Simulation summary

PET-OMAD-S (machine-learned potential) gives hcp Mg (space group No. 194) (-2.4% equibiaxial strain in (112̄0), other strain components zero) (remark: without LO-TO splitting) a maximum zone-center phonon frequency (no LO-TO splitting) of 284 1/cm. Experiment gives unstrained Mg (hcp, P63/mmc) a highest zone-centre phonon of 7.23 THz (290 K, Γ3+ mode, from force-constant fit to measured phonon data). PBE+D3(BJ) predicts that AuSbAsBr (space group R3m) has a unit cell dimension a of 3.870 Å, a lattice constant c of 27.06 Å, a mass per unit volume of 6.721 g/cm3 and a nearest-neighbor distance averaged over all atoms of 2.548 Å.